When a Bi substitutional on Se (BiSe) in CdZn<sub>2</sub>SSe<sub>2</sub> (I-4m2, no. 119) (1 in every 10 substituted) is calculated with DFT (LDA) (remark: doubtful: it includes the strain energy of another functional's geometry), the substitution energy is 3.00 eV.

We ran DFT-r2SCAN on a Bi substitutional on Cd (BiCd) in Rb<sub>2</sub>MgCdF<sub>6</sub> (P4/mmm, no. 123) (1 in every 4 substituted) and found that its substitution energy is 3.64 eV.

When a Fe substitutional on Zn (FeZn) in stannite-type Cu<sub>2</sub>ZnGeSe<sub>4</sub> (1 in every 4 substituted) is calculated with vdW-DF2, the substitution energy is 0.90 eV.

We ran MS0 on a Hg substitutional on Bi (HgBi) in Bi<sub>2</sub>Si<sub>3</sub>O<sub>9</sub> (P6<sub>3</sub>/m, no. 176) (1 in every 4 substituted) (remark: doubtful: it includes the strain energy of another functional's geometry) and found that its substitution energy is 4.55 eV.

We ran DFT-r2SCAN on a Mo substitutional on Al (MoAl) in Zr<sub>3</sub>AlC<sub>2</sub> MAX phase (1 in every 6 substituted) and found that its substitution energy is 2.20 eV.

When a Cd substitutional on In (CdIn) in La<sub>6</sub>In<sub>2</sub>C (Fm-3m, no. 225) (1 in every 8 substituted) is calculated with MACE-MPA-0 (machine-learned potential), the substitution energy is 0.71 eV.

When a Pb substitutional on Al (PbAl) in LiZn<sub>2</sub>AlO<sub>4</sub> (I-42m, no. 121) (1 in every 5 substituted) is calculated with rev-vdW-DF2 (remark: doubtful: it includes the strain energy of another functional's geometry), the substitution energy is 6.56 eV.

When a Bi substitutional on Zr (BiZr) in SrZrGeO<sub>5</sub> (C2/c, no. 15) (1 in every 4 substituted) is calculated with DFT (LDA) (remark: doubtful: it includes the strain energy of another functional's geometry), the substitution energy is 8.22 eV.

We ran BEEF-vdW on an Au substitutional on Fe (AuFe) (next to 8 Fe) in D03 Fe<sub>3</sub>Al (1 in every 24 substituted) (remark: doubtful: it includes the strain energy of another functional's geometry) and found that its substitution energy is 1.27 eV.

We ran DFT-HSE06 on an In substitutional on Al (InAl) in La<sub>5</sub>Pd<sub>2</sub>Al (Fmmm, no. 69) (1 in every 4 substituted) and found that its substitution energy is -0.52 eV.

When an As substitutional on Si (AsSi) in Y<sub>2</sub>Pd<sub>5</sub>Si<sub>2</sub> (P4/mmm, no. 123) (1 in every 8 substituted) is calculated with MACE-MPA-0 (machine-learned potential), the substitution energy is 0.27 eV.

We ran DFT-PBEsol on a S substitutional on O (SO) (next to 1 Mn) in Sr<sub>4</sub>RuMnO<sub>8</sub> (Cmmm, no. 65) (1 in every 16 substituted) (remark: not the ground state) and found that its substitution energy is 2.42 eV.

We ran r²SCAN+D4 on a P substitutional on Se (PSe) (next to 4 Mg) in Mg<sub>2</sub>HgZn<sub>2</sub>Se<sub>5</sub> (I-4m2, no. 119) (1 in every 25 substituted) (remark: doubtful: it includes the strain energy of another functional's geometry) and found that its substitution energy is 3.19 eV.

We ran r²SCAN+SOC on a Ga substitutional on Ti (GaTi) in CaTiSb<sub>2</sub> (R-3m, no. 166) (1 in every 7 substituted) (remark: doubtful: it includes the strain energy of another functional's geometry) and found that its substitution energy is 1.97 eV.

We ran AM05 on a Zn substitutional on Ga (ZnGa) in Sc<sub>5</sub>Ga<sub>2</sub>Te (Fmmm, no. 69) (1 in every 8 substituted) (remark: doubtful: it includes the strain energy of another functional's geometry) and found that its substitution energy is 0.74 eV.

We ran PET-MAD-S 1.6 (machine-learned potential) on a Se substitutional on B (SeB) in Ta<sub>3</sub>B<sub>2</sub> (P4/mbm, no. 127) (1 in every 12 substituted) and found that its substitution energy is 1.93 eV.

We ran PET-OMat-S (machine-learned potential) on Ca substituting for In in delafossite AgInO2 (R-3m) (1 in 7) and found that its substitution energy is -1.93 eV.

When Mg substituting for Ti (next to 12 Mn and 4 Ti) in Ti3Mn8Ga (P3m1) (1 in 9) is calculated with DFT-r2SCAN, the substitution energy is 1.48 eV.

When a Sn substitutional on Pd (SnPd) (next to 6 Al and 7 Pd) in Pd<sub>5</sub>Al<sub>3</sub> (Pbam, no. 55) (1 in every 20 substituted) is calculated with SevenNet-0 (machine-learned potential), the substitution energy is 1.45 eV.

We ran MACE-MPA-0 (machine-learned potential) on Cu substituting for Zn in Zn2SiO5 (Cm) (1 in 8) and found that its substitution energy is 2.28 eV.

We ran PET-OMat-S (machine-learned potential) on a Nb substitutional on W (NbW) (site 2 of 2) in HfW<sub>3</sub>C<sub>4</sub> (P-1, no. 2) (1 in every 12 substituted) and found that its substitution energy is -1.77 eV.

We ran PET-OMat-S (machine-learned potential) on a Sb substitutional on Mg (SbMg) in calcium titanate-type MgAl<sub>2</sub>O<sub>4</sub> (1 in every 10 substituted) and found that its substitution energy is 6.53 eV.

We ran PET-OMat-S (machine-learned potential) on a Sb substitutional on Cr (SbCr) (9-fold site) in Cr<sub>5</sub>B<sub>2</sub>P (Fmmm, no. 69) (1 in every 20 substituted) and found that its substitution energy is 5.11 eV.

When a Pd substitutional on Pt (PdPt) (next to 4 Co and 8 Fe) in Fe<sub>4</sub>CoPt<sub>3</sub> (C2/m, no. 12) (1 in every 12 substituted) is calculated with DFT-PBEsol, the substitution energy is 0.49 eV.